| Crystal | Case | Functional | Remark | Quadrupole coupling C_Q of ²H [MHz] | Field-gradient asymmetry η |
|---|---|---|---|---|---|
| amorphous InGaZnO4 | H atom (neighbours Ga at 1.63 Å (which has 4 O), In at 2.24 Å (5 O); nearest O at 2.49 and 2.52 Å) at an O vacancy holding one H (charge -1; as H on metal; the missing O was bonded to 2 Ga and 1 Zn; nearest metals In at 2.0 Å, In at 2.1 Å, In at 2.4 Å, Ga at 2.8 Å and Ga at 3.5 Å) | r²SCAN | such values missed their lab check, which had only other elements; a learned potential made the glass; it may ionize in a larger cell; metals trap two of the electrons, and in HSE06 such forms are almost never as stable as charge +1 | 0.048 | 0.27 |